According to DFT-r2SCAN, In2O3 (Ia-3) doped with molybdenum to 9.5×10²⁰ cm⁻³ (3.12% of the indium sites) (periodic neutral doping, 6 O neighbour shell, cell fixed at the r2SCAN lattice of the undoped host, site symmetry -3) (remark: not checked against measurements; another form is close in energy, and other methods may prefer it) has a calculated band gap change due to dopant-induced lattice strain alone of 0.008 eV.